Computed values

## W2B3 in Imm2, (100) surface, 4.5 Å film
r²SCAN+SOC results
remark: doubtful: it includes the strain energy of another functional's geometry
surface energy σ: 3.61 J/m2

## Y3Sc2InN6 in C2/m, (100) slab, 5.0 Å thick
LDA results
remark: doubtful: it includes the strain energy of another functional's geometry
surface energy σ: 3.05 J/m2

## Sc3Pd2 in P4/mbm, (100) surface, 10.9 Å film
BLYP results
remark: doubtful: it includes the strain energy of another functional's geometry
surface energy σ: 1.23 J/m2

## SrInAlTe4 in P4/nbm, (100) slab, 4.1 Å thick
r2SCAN results
surface energy σ: 0.22 J/m2

## AuSnSbTe3 in P2_1/m, (010) slab, 4.3 Å thick
PBEsol results
surface energy σ: 0.25 J/m2

## VRh3 in Pm-3m, (111) slab, 4.3 Å thick
HSE06 results
remark: doubtful: it includes the strain energy of another functional's geometry
surface energy σ: 2.41 J/m2

## K2NiF4-type Ca2SiO4 in I4/mmm, (100) slab, 7.1 Å thick
PBEsol results
surface energy σ: 1.21 J/m2

## FePtPdNi in R3m, (11-20) slab, 5.3 Å thick
PBEsol results
surface energy σ: 2.22 J/m2

## Ir3Sn4 in R-3m, (10-11) slab, 3.6 Å thick
HISS results
remark: doubtful: it includes the strain energy of another functional's geometry
surface energy σ: 1.20 J/m2

## Tl3In2I5 in C2/m, (100) slab, 14.0 Å thick
LDA results
remark: doubtful: it includes the strain energy of another functional's geometry
surface energy σ: 0.18 J/m2

## HfWO4 in I4_1md, (110) slab, 4.8 Å thick
r²SCAN+D3(BJ)-ATM results
surface energy σ: 1.63 J/m2

## CoCu2Al8 in C2/m, (001) surface, 14.9 Å film
PBEsol results
surface energy σ: 1.25 J/m2

## Ti4TaN4 in I4/m, (100) slab, 10.0 Å thick
GAM results
remark: doubtful: it includes the strain energy of another functional's geometry
surface energy σ: 2.11 J/m2

## NbVMn2 in P4/mmm, (110) slab, 4.1 Å thick
PBEsol results
remark: doubtful
surface energy σ: 2.80 J/m2

## Pt6Ni5Al in C2/m, (100) slab, 12.9 Å thick
PET-OMat-S (machine-learned potential) results
surface energy σ: 1.59 J/m2

## ordered V2Ge0.5Si0.5N in P-6m2, (11-20) slab, 7.3 Å thick
vdW-DF3-opt2 results
remark: doubtful: it includes the strain energy of another functional's geometry
surface energy σ: 2.25 J/m2

## HfTe in P-6m2, (11-20) slab, 9.2 Å thick
PBEsol results
surface energy σ: 1.25 J/m2

## LaPd2Sn2 in C2/m, (100) slab, 8.4 Å thick
r2SCAN results
surface energy σ: 1.11 J/m2

## ordered Cd0.25Zn0.75S0.75Te0.25 in Cm, (010) slab, 9.9 Å thick
Stillinger-Weber (force field) results
surface energy σ: 0.83 J/m2

## Fe in Fm-3m, (111) slab, 9.8 Å thick
HSE06 results
remark: doubtful: it includes the strain energy of another functional's geometry
surface energy σ: 2.05 J/m2
observed: Fe (phase not stated): mean surface energy 2.08 J/m² (at the melting point)

## Al5PSb4 in I-4, (100) surface, 19.0 Å film
LDA results
remark: doubtful: it includes the strain energy of another functional's geometry
surface energy σ: 1.06 J/m2

## MgSc2Fe in P4/mmm, (110) slab, 8.8 Å thick
MACE-MPA-0 (machine-learned potential) results
surface energy σ: 1.18 J/m2

## hexagonal YH3O3 in P6_3/m, (0001) slab, 7.0 Å thick
r2SCAN results
surface energy σ: 0.69 J/m2

## ordered In0.5Al0.5P0.5As0.5 in Cm, (010) slab, 8.2 Å thick
r2SCAN results
surface energy σ: 0.75 J/m2